At the r²SCAN+rVV10 shifted to the HSE06 gap level, Ba4WN4Cl2 (P21/m, no. 11) shows a refractive index at 589 nm (along b) of 2.14, a refractive index at 589 nm (at 20° from a) of 2.15 and a refractive index at 589 nm (at 30° from c) of 2.18.